Computed values

clean Si(001)-2×1, band of the scissor of GeH2 bonded to two Ge (mixed with the scissor of GeH2 bonded to Ge; one mode per cell) at the reacting site after the step Ge2H6(g) → Ge2H5* + H* (at the two atoms of one dimer (bare Ge and bare Ge)), 2.4 nm² cell by PBEsol (remark: not checked against measurements; the product may have lower forms; rough, from few k-points) => infrared intensity per cell, sum of the two in-plane polarizations 120 km/mol
α-cristobalite SiO₂(101) surface with 4.9 single silanol groups per nm², band of the O-H stretch of OH bonded to Si (one mode per cell) at the reacting site before the step O-Ru(C5H5)(CO)2* + H2O → O-Ru(OH)(CO)2* + CpH (earlier: RuCpEt(CO)2 binds at O-H and loses Et as C2H6), in-plane cell area of 1.6 nm² by PBEsol (remark: not checked against measurements) => infrared band strength per cell for out-of-plane polarisation 1.7 km/mol
β-Si₃N₄(0001) with 6.0 OH/nm² and 6.0 NH/nm², band of the N-H stretch of weakly hydrogen-bonded NH bonded to two Si (one mode per cell) at the reacting site after the step O-H* + HfCl4 → O-HfCl3* + HCl, in-plane cell area of 1.5 nm² by PBEsol (remark: not checked against measurements; the product may have lower forms) => infrared band strength per cell for out-of-plane polarisation 20 km/mol
bare α-Al2O3(0001), band of the rock of CH3 bonded to Si (the higher in wavenumber of 2 such; 2 modes per cell) at the reacting site after the step SiMe2(NMe2)2 → SiMe2(NMe2)* + NMe2*, 1.4 nm² cell by PBEsol (remark: not checked against measurements; other bonds also changed, which the equation doesn't show; the product may have lower forms; rough, from few k-points) => infrared intensity per cell, sum of the two in-plane polarizations 160 km/mol
amorphous InGaZnO4 with 6.9 OH per nm², band of the bend of OH bonded to Ga (one mode per cell) at the reacting site before the step O-H* + O-Si(SiCl3)Cl2* → (O)2Si(SiCl3)Cl* + HCl (earlier: Si2Cl6 binds at O-H and loses Cl as HCl; SiCl3 = trichlorosilyl), 1.2 nm² cell by rev-vdW-DF2 (remark: not checked against measurements; one small patch, and a learned potential made the glass) => infrared band strength per cell for out-of-plane polarisation 8.6 km/mol
bare molybdenum (110) substrate, band of the bend of CH bonded to two C and two Mo (mixed with the bend of CH bonded to two C and Mo; C-C stretch of CH bonded to two C and Mo; the 4th highest in wavenumber of 7 such; 2 modes per cell) at the reacting site before the step C5H5* + H* → CpH (earlier: CpH dissociates at a bond to H), in-plane cell area of 1.1 nm² by r2SCAN+rVV10 (remark: not checked against measurements) => infrared band strength per cell for out-of-plane polarisation 1.3 km/mol
bare ruthenium (0001) substrate, band of the antisymmetric C-H stretch of CH3 bonded to three Ru (2 modes per cell) at the reacting site after the step OMe* → O* + CH3* (earlier: OMe is adsorbed alone), in-plane cell area of 1.0 nm² by PBEsol (remark: not checked against measurements; the product may have lower forms) => infrared band strength per cell for out-of-plane polarisation 0.0 km/mol
Ir(111), with a quarter layer of O in fcc hollows (2×2), band of the symmetric Ir-O stretch of O bonded to two Ir and Ru (one mode per cell) at the reacting site after the step RuCp2 → Ru(C5H5)* + C5H5*, in-plane cell area of 1.0 nm² by r2SCAN+rVV10 (remark: not checked against measurements; the product may have lower forms) => infrared band strength per cell for out-of-plane polarisation 0.1 km/mol
hydroxylated m-HfO₂(-111) with 2.3 terminal and 2.3 bridging OH groups per nm², band of the Hf-N stretch of NH bonded to C and Hf (mixed with the skeletal bend at C bonded to two C and N; skeletal bend at Hf bonded to N and six O; the lower in wavenumber of 2 such; one mode per cell) at the reacting site after the step OH* + aniline → NHPh* + H2O, in-plane cell area of 1.3 nm² by rev-vdW-DF2 (remark: not checked against measurements; the product may have lower forms; less sure, as it couples to atoms that were held) => infrared band strength per cell for out-of-plane polarisation 8.0 km/mol